First-principles data

hexagonal V2IrC (space group P63/mmc), (11-20) slab, 5.6 Å thin film
functional: PBEsol
work function: 4.3 eV

monoclinic Cu2AlGaSe2Te2 (space group C2)
functional: r²SCAN
compression modulus: 62 GPa

tetragonal Pd12Ag3Cu (space group P4/mmm), neutral missing Ag atom (site 2 of 2), relative to the pure elements, supercell of 32 atoms
functional: N12
remark: doubtful: it includes the strain energy of another functional's geometry
defect formation energy: 1.8 eV

W2Pt6CuAg3 (space group I4mm)
functional: r²SCAN
density of states within about 0.4 eV of the Fermi energy: 0.584 states/eV per atom
mixing energy relative to WPt3Cu2 and WPt3Ag2 in the P4/mmm structure: 17.55 meV per atom

orthorhombic CoIrAl2O8 (space group Immm)
functional: OFR2
net magnetization: 0.0 μB/atom

rhombohedral Ge3C (space group R-3m), (11-20) slab, 9.1 Å thin film
functional: r²SCAN
surface energy per unit area: 0.7 J m⁻²

Rb2CoF4 (space group I4/mmm)
functional: MS0
density of states within about 0.2 eV of the Fermi energy: 0.101 states/eV per atom
spin polarization near EF: 100 %
largest atomic spin magnetic moment: 0.995 Bohr magnetons

tetragonal YZnGa2 (space group P4/mmm), neutral missing Y atom, 32-atom host supercell
functional: r²SCAN
mean outward displacement of first-shell atoms from the defect site: -0.160 Å
maximum displacement of a host atom from its unrelaxed position: 0.190 Å

Hf4SiP (space group P4/mcc), (101) surface, 8.1 Å film
functional: BLYP
work function: 2.8 eV

monoclinic ordered PtTe0.375Se0.625 (space group Cm)
functional: rev-vdW-DF2
density of states within about 0.4 eV of the Fermi energy: 0.490 states/eV per atom
mixing energy relative to PtTe and PtSe in the R-3m structure: -0.996 meV per atom

LuAgTe2 (space group P-421m), (100) surface, 6.9 Å film
functional: WC
valence band maximum below the vacuum level: 5.4 eV

ZrPd6Bi (space group P4/mmm), neutral Bi-on-Zr antisite, 32-atom cell, from the pure elements
functional: PBEsol
defect formation energy: 2.7 eV

tetragonal TaNi6In (space group P4/mmm), neutral In antisite on the Ta site, 32-atom host supercell
functional: HSE06
remark: doubtful: the average over energy may be far from the value at the Fermi level itself, and can even change the other way
density of states within about 0.4 eV of the Fermi energy: 0.324 states/eV per atom

monoclinic LiAgCu16 (space group C2/m)
functional: r²SCAN
average distance between Li and its 12 nearest neighbours: 2.565 Å
average distance between Ag and its 12 nearest neighbours: 2.607 Å

cubic GdAgCu4 (space group F-43m), neutral Ag antisite on the Cu site, 24-atom host supercell
functional: PBEsol
mean outward displacement of first-shell atoms from the defect site: 0.062 Å
maximum displacement of a host atom from its unrelaxed position: 0.071 Å

YAuCuIn, (110) film, about 10 Å thick, with Ag for the outermost Au
functional: MGGAC
work function: 4.1 eV

rhombohedral KNa2Au3As2 (space group R-3m), Sr atom occupying a Na lattice site, site fraction 1/8
functional: HSE06
remark: doubtful
energy of substitution: -0.6 eV

trigonal MgAu2AgAl2 (space group P-3m1), (10-10) slab, 7.8 Å thin film
functional: r²SCAN
surface energy per unit area: 1.1 J m⁻²

InGa2AlO6 (space group R-3), neutral Al interstitial, 40-atom cell
functional: HSE06
calculated widest band gap in the vicinity of the Fermi level: 2.478 eV
calculated HOMO-LUMO energy gap ΔEHL: 0.000 eV

V5W2Cr (space group I4/mmm), (100) surface, 6.3 Å film
functional: r²SCAN
density of states within about 0.2 eV of the Fermi energy: 1.275 states/eV per atom

β-nickel diphosphate, (110) slab, 14.9 Å thin film
functional: r2SCAN+rVV10
remark: not the ground state
net magnetization: 0.4 μB/atom

NiPd5InSn (space group Amm2)
functional: r²SCAN
E_form: -0.4 eV/atom

tetragonal Hf5Zn (space group P4/mmm), (110) slab, 6.7 Å thin film
functional: LDA
density of states within about 0.2 eV of the Fermi energy: 1.383 states/eV per atom

orthorhombic Pb5SnSe6 (space group Amm2), two-dimensional structure, thickness 1 layer
functional: r2SCAN+rVV10
remark: doubtful
valence band maximum below the vacuum level: 4.4 eV